Calculated properties

[optB88-vdW//r2SCAN+rVV10] bare W(110), reaction [C4H9S]* + Hf(NEtMe)4 → NEtMe* + [C4H9S]Hf(NEtMe)3 (Hf(NEtMe)4 = tetrakis(ethylmethylamido)hafnium) at a full inhibitor layer of butanethiol (bound by BuSH → C4H9S* + ½ H2; 6.1 per nm²), less one molecule per cell,, 1.48 nm² cell (remark: not checked against measurements; from a constrained structure, not a true saddle; the reference layer relaxed to a lower form): transition-state energy referenced to the reactants at infinite separation = 7.12 eV, barrier height measured from the adsorbed state = 8.08 eV
[optB88-vdW//r2SCAN+rVV10] TiN (100), bare, reaction MoCl5 → MoCl4* + Cl* at a full inhibitor layer of 1,3-diisopropylimidazol-2-ylidene (bound by IiPr → C9H15N2* + ½ H2; 1.7 per nm²), less one molecule per cell,, A = 1.78 nm² per cell (remark: not checked against measurements; its electronic state is in doubt): transition-state energy referenced to the reactants at infinite separation = -5.33 eV, barrier height measured from the adsorbed state = 0.77 eV, change in transition-state energy due to the inhibitor (inhibited − uninhibited, most favorable site on each) = -0.26 eV, final-state energy with products adsorbed, relative to reactants at infinite separation = -6.24 eV
[rev-vdW-DF2//r2SCAN+rVV10] clean (111) surface of copper, reaction HfCp(NMe2)3 → Hf(C5H5)(NMe2)2* + NMe2* (HfCp(NMe2)3 = (cyclopentadienyl)tris(dimethylamido)hafnium) at a full inhibitor layer of butanoic acid (bound by nPrCOOH → C4H7O2* + ½ H2; 6.1 per nm²), A = 1.48 nm² per cell (remark: not checked against measurements; a structure isn't fully relaxed; a surface atom is drawn up, over an unknown barrier; from a constrained structure, not a true saddle; its electronic state is in doubt): transition-state energy referenced to the reactants at infinite separation = 3.02 eV, barrier height measured from the adsorbed state = 3.50 eV, change in transition-state energy due to the inhibitor (inhibited − uninhibited, most favorable site on each) = 3.22 eV
[optB88-vdW//r2SCAN+rVV10] bare Ru(0001), reaction [C4H9S]* + Ru(acac)2(CO)2 → [C4H9S]Ru(acac)2(CO)* + CO (Ru(acac)2(CO)2 = bis(acetylacetonato)dicarbonylruthenium) at a full inhibitor layer of butanethiol (bound by BuSH → C4H9S* + ½ H2; 5.7 per nm²), 1.57 nm² cell (remark: not checked against measurements; from a constrained structure, not a true saddle): transition-state energy referenced to the reactants at infinite separation = 7.20 eV, barrier height measured from the adsorbed state = 8.01 eV